According to r²SCAN+rVV10, a free-standing (101) film of 5 cation layers cut from tetragonal (P42/nmc) HfO2 (indexed on a 3.6 × 3.6 × 5.2 Å cell, with 5 H2O taken up on each face per 45 Å² cell) (remark: not checked against measurements; it may have no barrier to the lower form; some molecules are loosely bound and turn easily; sensitive to the arrangement of H; only metastable; the k-mesh can miss a band edge) has a bulk-referenced electron affinity (average of the two surfaces) of 1.91 eV.

At the HSE06 on r²SCAN+rVV10 geometries level, a substrate-free Hf₀.₅Zr₀.₅O₂ film with a thickness of 4 cation layers, cut parallel to the (001) plane of the polar Pca21 crystal (c-axis polarization, plane-by-plane Hf/Zr alternation, 1 extra F⁻ on the + surface and as many F in place of O on the − surface per 26 Å² cell) (remark: not checked against measurements; the k-mesh can miss a band edge) shows an EA (bulk band edge, positive polar face) of 1.93 eV and an electron affinity (EA) based on the bulk conduction band edge, on the face with negative polarisation charge of 2.95 eV.

According to r²SCAN+rVV10, a free-standing ZrO₂ slab (parent phase: tetragonal P42/nmc, orientation: (101), cation layers: 3) (indices based on a 3.6 × 3.6 × 5.2 Å unit cell, F substituted for 4 O per 45 Å² on each face, 2 F per O removed) (remark: not checked against measurements; it may have no barrier to the lower form; only metastable; the k-mesh can miss a band edge) has a bulk-referenced electron affinity (average of the two surfaces) of 5.70 eV.